First-principles data

crystal & space group & system & theory & result & experiment \\
\hline
half-Heusler YPdBi & F-43m & - & r2SCAN & ρ 8.98 g/cm^3; energy relative to the most stable decomposition products -142 meV atom⁻¹; cohesive energy 4.55 eV/atom & - \\
CuGaCl₄ & P4̄2c, No. 112 & - & r²SCAN+D4 & ρ 3.18 g/cm^3; energy relative to the most stable decomposition products -33 meV atom⁻¹ & - \\
Li₃Y₂AlN₄ & P3̄m1, No. 164 & - & r2SCAN & ρ 4.14 g/cm^3; energy relative to the most stable decomposition products 100 meV atom⁻¹; cohesive energy 4.85 eV/atom & - \\
Os4AlSi3 & R3 & - & r2SCAN & ρ 13.46 g/cm^3; energy relative to the most stable decomposition products 31 meV atom⁻¹; cohesive energy 6.61 eV/atom; density of states at the Fermi level 0.43 per eV per atom & - \\
CaZnSbH & R3̄m, No. 166 & - & r2SCAN & ρ 4.41 g/cm^3; cohesive energy 2.65 eV/atom & - \\
ordered Mg₀.₈₇₅Zn₀.₁₂₅O & Fm3̄m, No. 225 & - & HSE06 & ρ 4.04 g/cm^3; energy relative to the most stable decomposition products 15 meV atom⁻¹ & - \\
Lu₃Cu₃Sb₄ & I4̄3d, No. 220 & - & r²SCAN+rVV10 & ρ 9.62 g/cm^3; energy relative to the most stable decomposition products 3 meV atom⁻¹; cohesive energy 4.46 eV/atom & - \\
CoAl₆ & Cmcm, No. 63 & - & r2SCAN & ρ 3.57 g/cm^3; energy relative to the most stable decomposition products 59 meV atom⁻¹; cohesive energy 3.92 eV/atom; density of states at the Fermi level 0.42 per eV per atom & - \\
Nd2Dy2Bi2O8BrCl & P4mm & - & r2SCAN & ρ 7.49 g/cm^3; energy relative to the most stable decomposition products 42 meV atom⁻¹ & - \\
Zr₂ZnSi₂As₂ & P4̄m2, No. 115 & - & PBEsol & ρ 6.03 g/cm^3; energy relative to the most stable decomposition products -2 meV atom⁻¹; density of states at the Fermi level 0.22 per eV per atom & - \\
SnWO₄ & P2₁/c, No. 14 & - & r2SCAN & ρ 7.09 g/cm^3; energy relative to the most stable decomposition products 47 meV atom⁻¹; cohesive energy 5.74 eV/atom & - \\
SrSb₂Te₂Se₈ & C222₁, No. 20 & spin-paired calculation & r2SCAN & ρ 4.90 g/cm^3; cohesive energy 2.85 eV/atom & - \\
KMgAs & P4/nmm & - & r2SCAN & ρ 2.87 g/cm^3; energy relative to the most stable decomposition products -123 meV atom⁻¹; cohesive energy 2.66 eV/atom & - \\
PtSeS & F4̄3m, No. 216 & - & r²SCAN+rVV10 & ρ 7.75 g/cm^3; energy relative to the most stable decomposition products 15 meV atom⁻¹; cohesive energy 4.39 eV/atom & - \\
Fe2VSi & Fm-3m & - & r2SCAN & ρ 7.10 g/cm^3; energy relative to the most stable decomposition products -20 meV atom⁻¹; cohesive energy 5.03 eV/atom; density of states at the Fermi level 0.36 per eV per atom & - \\
Cu2Se & P43212 & - & r²SCAN+rVV10 & ρ 7.10 g/cm^3; energy relative to the most stable decomposition products 66 meV atom⁻¹; cohesive energy 3.74 eV/atom & Cu2Se (berzelianite, Fm-3m): density = 6.835 g/cm³ (X-ray); Cu2Se (phase not stated): cohesive energy = 3.34 eV per atom (heats of formation) \\
Ag2ZnSiTe4 & I-4 & - & r²SCAN+rVV10 & ρ 5.80 g/cm^3; energy relative to the most stable decomposition products 1 meV atom⁻¹; cohesive energy 3.05 eV/atom & - \\
BaUO4 & Pbcm & - & r²SCAN+U & ρ 7.49 g/cm^3; energy relative to the most stable decomposition products -71 meV atom⁻¹ & density = 7.56 g/cm³ (orthorhombic, 298 K) \\
CsLiBe₂I₃BrCl₂ & C2, No. 5 & - & r²SCAN+rVV10 & ρ 3.53 g/cm^3; energy relative to the most stable decomposition products 93 meV atom⁻¹; cohesive energy 3.20 eV/atom & - \\
ZnAl₂GeN₄ & P4̄2m, No. 111 & - & r2SCAN & ρ 4.76 g/cm^3; energy relative to the most stable decomposition products 37 meV atom⁻¹; cohesive energy 4.91 eV/atom & - \\
ZnGeSe₃ & I4̄2d, No. 122 & - & r²SCAN+rVV10 & ρ 5.13 g/cm^3; energy relative to the most stable decomposition products 20 meV atom⁻¹; cohesive energy 3.26 eV/atom & - \\
CdWN₂ & P6₃mc, No. 186 & spin-paired calculation & r²SCAN+rVV10 & ρ 11.34 g/cm^3; cohesive energy 5.07 eV/atom; density of states at the Fermi level 0.136 per eV per atom & - \\
Mo₆IrGe & Pm3̄, No. 200 & - & r2SCAN & ρ 11.48 g/cm^3; energy relative to the most stable decomposition products 21 meV atom⁻¹; cohesive energy 5.72 eV/atom; density of states at the Fermi level 0.47 per eV per atom & - \\
MgMnV(BO₃)₂ & Pnn2, No. 34 & - & r2SCAN & ρ 3.83 g/cm^3; energy relative to the most stable decomposition products 55 meV atom⁻¹; cohesive energy 6.05 eV/atom & - \\
Sr₇LaPt₂ & R3̄m, No. 166 & - & r2SCAN & ρ 4.16 g/cm^3; cohesive energy 3.24 eV/atom; density of states at the Fermi level 0.69 per eV per atom & - \\
MgCu₂Ge & Pnma, No. 62 & - & r2SCAN & ρ 6.17 g/cm^3; energy relative to the most stable decomposition products 72 meV atom⁻¹; cohesive energy 3.43 eV/atom; density of states at the Fermi level 0.18 per eV per atom & - \\
CdZnSb4 & P41 & - & r2SCAN & ρ 5.49 g/cm^3; energy relative to the most stable decomposition products 11 meV atom⁻¹; cohesive energy 2.19 eV/atom & - \\
LiCo₄GaO₈ & P6₃mc, No. 186 & - & r²SCAN+U & ρ 5.91 g/cm^3; energy relative to the most stable decomposition products 75 meV atom⁻¹ & - \\
AgCl & P6₃/mmc, No. 194 & - & r2SCAN & ρ 4.70 g/cm^3; energy relative to the most stable decomposition products 38 meV atom⁻¹; cohesive energy 2.69 eV/atom & AgCl (NaCl type, Fm-3m): density = 5.57 g/cm³, cohesive energy = 127.5 kcal/mol, or 2.764 eV per atom \\
SiPF₇ & P1, No. 1 & - & r²SCAN+rVV10 & ρ 2.34 g/cm^3; energy relative to the most stable decomposition products 23 meV atom⁻¹; cohesive energy 4.62 eV/atom & - \\
Al & - & - & r2SCAN & ρ 2.82 g/cm^3; energy relative to the most stable decomposition products 1 meV atom⁻¹; cohesive energy 3.59 eV/atom; density of states at the Fermi level 0.37 per eV per atom & density = 2.7 g/cm³ (cast), cohesive energy = 3.42 eV per atom (sublimation energy) \\
Ac₂PbSe & Cmcm, No. 63 & - & r²SCAN+rVV10 & ρ 8.92 g/cm^3; energy relative to the most stable decomposition products 95 meV atom⁻¹; cohesive energy 4.77 eV/atom; density of states at the Fermi level 0.62 per eV per atom & - \\